With mBEEF, we obtain for a ScAgGa(10-10) slab [P-62m] (19.2 Å film) (remark: doubtful) a density of states within about 0.2 eV of the Fermi level of 0.482 states/eV per atom.
With DFT-HSE06, we obtain for Al-site Pt in Ta3AlC2 MAX phase (1 in 8) a substitution energy of 0.44 eV.
With DFT-r2SCAN, we obtain for a neutral Au vacancy in La2Pt3AuAl4 [P-4m2] (40-atom cell) a mean outward shift of the defect site's first shell of neighbours of -0.189 Å and a largest shift of a host atom of 0.211 Å.
Calculations on TaAg [Pm-3m] with DFT-r2SCAN (remark: doubtful: two programs disagree under PBEsol) yield a refractive index at 589 nm of 2.601 and an extinction coefficient at 193 nm of 2.253.
With rVV10, we obtain for BiTeSe4 [P-1] a formation energy of -0.07 eV/atom.
With r2SCAN+SOC, we obtain for a neutral In-on-Rh antisite defect in RhIn4 [P2/m] (30-atom cell) a density of states within about 0.4 eV of the Fermi level of 0.458 states/eV per atom.
With DFT-PBEsol, we obtain for a neutral missing Sn atom in PbSnSSe [P2_1/m] (32-atom cell, from the pure elements) a formation energy of 1.29 eV.
Calculations on a Cs2HgF6(110) slab [Fm-3m] (12.8 Å film) with DFT-r2SCAN (remark: doubtful: the cells may be in different spin or electronic states, so their differences needn't come from the stated change) yield a density of states within about 0.2 eV of the Fermi level of 1.018 states/eV per atom.